Calculated properties

Task: estimate the one-shot HSE06 on r2SCAN+rVV10 orbitals and geometries result for an unsupported ($\bar{1}$01) nanosheet comprising 8 cationic layers of m-HfO$_2$ (P21/c) (with 1 × (O replaced by 2 Cl) on each face per 35 Å² cell) (remark: not checked against measurements).
Answer: surface energy (mean of both faces, relative to the crystal and free HCl and H2O at 0 K) 0.45 J/m², energy relative to the bulk monoclinic (P21/c) phase and free HCl and H2O at 0 K 122.6 meV per cation, energy change from the bare film (per O replaced by 2 Cl, taking up HCl and giving off H2O, negative if favorable) -2.207 eV and change in ionisation energy from the bare film (from the bulk band edge, mean of both faces) 1.94 eV

Q: What does HSE06 on r2SCAN+rVV10 geometries give for an unsupported (111) nanosheet comprising 3 cationic layers of m-ZrO$_2$ (P21/c) (in-plane lattice relaxed, with areas as cut, bare) (remark: not checked against measurements)?
A: The surface energy (mean of both faces) is 1.12 J/m², the energy relative to the bulk monoclinic (P21/c) phase is 576.6 meV per cation and the magnitude of the difference between its faces' vacuum levels is 0.00 eV.